- InAl3P4 in P-43m, Y atom occupying an In lattice site, alloy with ordered site occupancies: DD-RSH-CAM d_min(Y–P), q = 0 2.64 Å, magnitude of the Y displacement from its lattice site for defect charge 0 0.02 Å